First-principles data

We ran DFT (r2SCAN) on Hf4Ni3CuSn4 [P-43m] and found that its G is 81 GPa and its Young modulus is 202 GPa.
When Al$_{4}$Ga$_{3}$Zn [P4/mmm] is calculated with DFT (r2SCAN), the G is 17 GPa and the Young modulus is 48 GPa.
When HgCa$_{2}$Sb$_{2}$ [Cmc2$_{1}$] is calculated with r²SCAN+rVV10, the G is 24 GPa and the Young modulus is 61 GPa.
We ran DFT (r2SCAN) on TiCuON [R3m] and found that its G is 60 GPa and its Young modulus is 162 GPa.